First-principles data

Q: What does GGA-PBEsol give for trigonal Ge2In2La (space group P-3m1)?
A: The lowest optical phonon at the zone centre (negative if imaginary) is 69.22 cm⁻¹, the resistivity from phonons at 300 K (in the basal plane) is 42.10 μΩ cm, the resistivity from phonons at 300 K (along c) is 224.2 μΩ cm, the electron-phonon coupling constant λ is 0.621 and the electrons' mean free path at 300 K is 4.359 nm.

Task: estimate the HSEsol result for B2 AlPd (shear strain of +1.12% between the [110] and [001] directions).
Answer: lowest optical phonon at the zone centre (negative if imaginary) 231.0 cm⁻¹

Task: estimate the r²SCAN result for tetragonal InLiMg2S4 (space group I-42m).
Answer: lowest optical phonon at the zone centre (negative if imaginary) 108.1 cm⁻¹, mean electronic relative permittivity 4.156, long-wavelength refractive index (mean over directions) 2.039 and birefringence (extraordinary less ordinary index) 0.028

Q: What does r²SCAN give for monoclinic CdMg2Te4Zn (space group Pm) (+1.2% equibiaxial strain in (001))?
A: The lowest optical phonon at the zone centre (negative if imaginary) is 35.77 cm⁻¹, the mean electronic relative permittivity is 6.125 and the long-wavelength refractive index (mean over directions) is 2.475.

Q: What does PET-OMAD-S (machine-learned potential) give for orthorhombic Al2As2N3P (space group Pmm2)?
A: The lowest optical phonon at the zone centre (negative if imaginary) is 111.2 cm⁻¹.

Q: What does GGA-PBEsol give for rhombohedral Ca2Rh3Zn (space group R-3m)?
A: The lowest optical phonon at the zone centre (negative if imaginary) is 91.19 cm⁻¹, the resistivity from phonons at 300 K (in the basal plane) is 38.93 μΩ cm, the resistivity from phonons at 300 K (along c) is 79.56 μΩ cm, the electron-phonon coupling constant λ is 0.450 and the electrons' mean free path at 300 K is 4.662 nm.

Task: estimate the r²SCAN result for rhombohedral Cd3Mg2S5 (space group R-3m).
Answer: lowest optical phonon at the zone centre (negative if imaginary) 55.64 cm⁻¹

Task: estimate the r²SCAN result for AuGaS2 (space group I-42d).
Answer: lowest optical phonon at the zone centre (negative if imaginary) -48.26 cm⁻¹

Task: estimate the r²SCAN result for scheelite-type lutetium vanadate (space group I41/a) (external pressure of 10 GPa).
Answer: lowest optical phonon at the zone centre (negative if imaginary) 122.9 cm⁻¹

Q: What does r²SCAN give for rhombohedral AlB3GaN5 (space group R3m)?
A: The lowest optical phonon at the zone centre (negative if imaginary) is 131.7 cm⁻¹, the mean electronic relative permittivity is 4.793, the long-wavelength refractive index (mean over directions) is 2.189 and the birefringence (extraordinary less ordinary index) is -0.002.

Q: What does SevenNet-l3i5+D3(BJ) (machine-learned potential) give for orthorhombic HfO6Pb2Ti (space group Imm2) (external pressure of 4 GPa)?
A: The lowest optical phonon at the zone centre (negative if imaginary) is 32.28 cm⁻¹.

Q: What does PET-OMat-S (machine-learned potential) give for tetragonal Na6S2Se (space group I4/mmm)?
A: The lowest optical phonon at the zone centre (negative if imaginary) is 74.24 cm⁻¹.

Q: What does r²SCAN give for SrInSn (space group P63mc)?
A: The lowest optical phonon at the zone centre (negative if imaginary) is 49.40 cm⁻¹.

Q: What does GGA-PBEsol give for tetragonal La2Pt (space group I4/mcm)?
A: The lowest optical phonon at the zone centre (negative if imaginary) is 21.58 cm⁻¹, the resistivity from phonons at 300 K (in the basal plane) is 120.7 μΩ cm, the resistivity from phonons at 300 K (along c) is 61.57 μΩ cm, the electron-phonon coupling constant λ is 1.021 and the electrons' mean free path at 300 K is 2.121 nm.

Q: What does r²SCAN give for tetragonal HgP4Sn2Zn (space group I-4)?
A: The lowest optical phonon at the zone centre (negative if imaginary) is 54.26 cm⁻¹.

Task: estimate the GGA-PBEsol result for tetragonal B3CFe8 (space group P422).
Answer: lowest optical phonon at the zone centre (negative if imaginary) -134.4 cm⁻¹

Q: What does GGA-PBEsol give for Hf2Ge (space group I4/mcm) (+1% uniaxial strain along [110])?
A: The lowest optical phonon at the zone centre (negative if imaginary) is 92.55 cm⁻¹.

Task: estimate the r2SCAN+D3(BJ) result for CGa4Cl6O (space group R3m).
Answer: lowest optical phonon at the zone centre (negative if imaginary) -63.45 cm⁻¹

Task: estimate the GGA-PBEsol result for magnetite (ferrosoferric oxide) (uniaxial strain ∥ [001]: +1.5%) (remark: doubtful).
Answer: lowest optical phonon at the zone centre (negative if imaginary) 169.9 cm⁻¹

Task: estimate the r²SCAN result for SrNiAuCd (space group R3m) (on the lattice of SrNiAuZn).
Answer: lowest optical phonon at the zone centre (negative if imaginary) 82.53 cm⁻¹

Q: What does PET-OMat-S+D3(BJ) (machine-learned potential) give for triclinic AuGaTe2 (space group P1) (+0.5% equibiaxial strain in (001))?
A: The lowest optical phonon at the zone centre (negative if imaginary) is 26.51 cm⁻¹.

Q: What does GGA-PBEsol give for monoclinic Cd3GaIn2P3Se3 (space group Cm) (-0.8% equibiaxial strain in (010))?
A: The lowest optical phonon at the zone centre (negative if imaginary) is 41.75 cm⁻¹.

Q: What does MACE-MPA-0 (machine-learned potential) give for tetragonal AuNiRh4 (space group P4/mmm)?
A: The lowest optical phonon at the zone centre (negative if imaginary) is 67.63 cm⁻¹.

Task: estimate the PET-OMat-S (machine-learned potential) result for η-AuSn4 (space group Ccce) (uniaxial strain ∥ [001]: +0.8%).
Answer: lowest optical phonon at the zone centre (negative if imaginary) 26.96 cm⁻¹

Q: What does HSE06 give for monoclinic CdSe2Te2Zn3 (space group Cm) ((001) biaxial strain, ε∥ = +3.6%, ε⊥ = 0)?
A: The lowest optical phonon at the zone centre (negative if imaginary) is 45.42 cm⁻¹.

Q: What does PET-OMat-S (machine-learned potential) give for tetragonal InNbSc (space group I4mm)?
A: The lowest optical phonon at the zone centre (negative if imaginary) is 146.8 cm⁻¹.

Q: What does GGA-PBEsol give for orthorhombic Al2BP3 (space group Immm) (remark: doubtful: it relaxed to a cell whose proportions differ from the given one's by over 8%)?
A: The lowest optical phonon at the zone centre (negative if imaginary) is -458.2 cm⁻¹.

Q: What does GGA-PBEsol give for rhombohedral Cd2In2O5 (space group R3m)?
A: The lowest optical phonon at the zone centre (negative if imaginary) is 37.74 cm⁻¹.

Task: estimate the GGA-PBEsol result for Au2CrO2 (space group P-3m1) (+1% biaxial strain in the (0001) plane).
Answer: lowest optical phonon at the zone centre (negative if imaginary) 27.19 cm⁻¹

Task: estimate the r²SCAN result for TaCoIrAl (space group Pmmm) (on the lattice of TaRuIrAl).
Answer: lowest optical phonon at the zone centre (negative if imaginary) 84.33 cm⁻¹

Task: estimate the r²SCAN result for rhombohedral HfNb4 (space group R-3m) (at the lattice parameters of TiNb4).
Answer: lowest optical phonon at the zone centre (negative if imaginary) 109.6 cm⁻¹

Q: What does HSE06 give for tetragonal CGe2Sn3 (space group I-4m2)?
A: The lowest optical phonon at the zone centre (negative if imaginary) is 52.57 cm⁻¹.